DFT results

monoclinic MnZn3P2O9 in C2/m, #12 by r²SCAN => net moment 0.0 μB per atom
cubic LaFeO3 in Pm-3m, #221 by HSEsol => net moment 1.0 μB per atom [observed: LaFeO3 (orthorhombic perovskite, Pnma): saturation moment per atom = 0.0088 μB (single crystal, in a saturating field, weak ferromagnetic moment of canted antiferromagnet, bulk)]
tetragonal Li2FeCuO4 in I-4m2, #119 by PBEsol => net moment 0.5 μB per atom
tetragonal Fe2Co3Pt3 in P-4m2, #115, on the lattice of Fe2Co3Ni3 by PBEsol => net moment 1.2 μB per atom
monoclinic TiVO4 in Pc, #7, +0.75% biaxial strain in the (001) plane by LDA => net moment 0.2 μB per atom
hexagonal NiS in P6_3/mmc, #194, on the lattice of CuS by PBEsol => net moment 0.1 μB per atom
trigonal PtFe5 in P-3m1, #164 by r²SCAN => net moment 2.4 μB per atom
tetragonal LiMnNbO4 in P4_322, #95 by PBE0 => net moment 0.7 μB per atom
monoclinic PdCo2 in C2/m, #12 by PBE => net moment 1.3 μB per atom
GdYN2 in P4/mmm by PBEsol => net moment 1.7 μB per atom
rhombohedral YFeO3 in R-3, #148 by PBE+U => net moment 0.0 μB per atom
Bh CoPt by optB86b-vdW => net moment 1.1 μB per atom [observed: CoPt (L1_0, P4/mmm): saturation moment per atom = 0.95 μB (sample only partially ordered, neutron diffraction)]
FeCoB2 in I-4m2 by PBEsol => net moment 0.4 μB per atom
rhombohedral PtCrO2 in R-3m, #166 by r²SCAN (remark: not the ground state) => net moment 0.7 μB per atom
tetragonal CoAgAl2 in P4/mmm, #123, +2% uniaxial strain along [001] by PBEsol => net moment 0.1 μB per atom
SrLuNi2O5 in Pmma by r²SCAN => net moment 0.3 μB per atom